First-principles data

* niobium atom replacing hafnium in a free-standing 1T-HfSe₂ monolayer: dielectric-dependent range-separated hybrid r²SCAN ground-state charge for electron chemical potential at midgap 0.00 e, stable charge state, max. 1 e, lowest thermodynamically stable charge state -2 e
* Au on Se's site in free-standing monolayer 2H-MoSe2: r²SCAN+rVV10 ground-state charge for electron chemical potential at midgap 0.00 e
* titanium adatom on a free-standing trigonal-prismatic (2H) WS₂ monolayer: hybrid DFT (HSE06) ground-state charge for electron chemical potential at midgap 1 e, stable charge state, max. 2 e, lowest thermodynamically stable charge state 0.00 e
* an adatom of Al on free-standing monolayer h-BN: r²SCAN+rVV10 ground-state charge for electron chemical potential at midgap 0.00 e
* Sb adatom on freestanding monolayer 1T-PtS₂: rev-vdW-DF2 ground-state charge for electron chemical potential at midgap 0.00 e
* Cr_S in free-standing monolayer 2H-MoS₂: rev-vdW-DF2 ground-state charge for electron chemical potential at midgap 0.00 e
* vacant Hf site in free-standing monolayer 1T-HfS₂: rev-vdW-DF2 ground-state charge for electron chemical potential at midgap 0.00 e
* Al adatom on freestanding monolayer 1T-SnSe₂: hybrid DFT (HSE06) ground-state charge for electron chemical potential at midgap 1 e, stable charge state, max. 1 e, lowest thermodynamically stable charge state 0.00 e